α-Al2O3 (R-3c, rhombohedral), substitutional yttrium impurity at the aluminum site adjacent to a substitutional yttrium impurity at the aluminum site, charge +1, spin 1/2, about C1 symmetry, nucleus: O with 4 Al at 1.86 to 1.99 Å, 2.57 Å from the atom with the most spin by r2SCAN on HSE06 geometries (remark: in a test radical the isotropic part was over 25% off the all-electron value) => isotropic ¹⁷O HFCC -9.07 MHz, anisotropic ¹⁷O hyperfine coupling constant b (A∥ = a + 2b) -10.7 MHz
ferroelectric orthorhombic HfO2, substitutional scandium impurity at the hafnium site, charge +1, spin 1, about C1 symmetry, nucleus: O with 2 Hf at 2.03 to 2.13 Å and 1 Sc at 2.13 Å, 2.65 Å from the atom with the most spin by HSE06 (remark: a lower, rearranged state exists; the electron may be partly the host's own) => isotropic ¹⁷O HFCC -5.96 MHz, anisotropic ¹⁷O hyperfine coupling constant b (A∥ = a + 2b) -3.74 MHz, eQV_zz/h at the ¹⁷O nucleus -1.41 MHz, η_EFG 0.89, Voronoi spin population of the atom 0.068 electrons, integrated s spin density inside the atomic PAW sphere 0.002 electrons